According to LAK on r²SCAN geometries, a Ga atom (neighbours O at 1.84, 1.86 and 1.96 Å; H at 1.55 Å; nearest metal Ga at 3.12 Å; 1.55 Å from the defect) at an O vacancy holding one H (charge 0; as H on metal; the missing O was bonded to 2 Ga and 1 Zn; nearest metals Ga at 1.8 Å, Ga at 1.8 Å, Ga at 3.5 Å, Zn at 3.6 Å and Zn at 3.6 Å) in amorphous Ga-Zn oxide (Ga:Zn = 1:1) (remark: not checked against measurements; a learned potential made the glass; the isotropic part lacks core polarization; this form is never the stable one in HSE06) has an isotropic ⁶⁹Ga hyperfine coupling of 159 MHz, a principal ⁶⁹Ga hyperfine value (smallest in size) of 141 MHz, a principal ⁶⁹Ga hyperfine value (middle in size) of 145 MHz and a principal ⁶⁹Ga hyperfine value (largest in size) of 191 MHz.
According to LAK on r²SCAN geometries, a Ga atom (neighbours O at 1.86, 1.86, 1.89 and 2.19 Å; H at 1.74 Å; nearest metal Zn at 3.03 Å; 1.74 Å from the defect) at an O vacancy holding one H (charge 0; as H on metal; the missing O was bonded to 2 In and 1 Zn; nearest metals In at 2.0 Å, In at 2.0 Å, Zn at 2.2 Å, Ga at 2.9 Å and Ga at 3.0 Å) in amorphous InGaZnO4 (remark: not checked against measurements; a learned potential made the glass; it may ionize in a larger cell; the isotropic part lacks core polarization; this form is never the stable one in HSE06) has an isotropic ⁶⁹Ga hyperfine coupling of 65.1 MHz, a principal ⁶⁹Ga hyperfine value (smallest in size) of 57.1 MHz, a principal ⁶⁹Ga hyperfine value (middle in size) of 57.5 MHz and a principal ⁶⁹Ga hyperfine value (largest in size) of 80.8 MHz.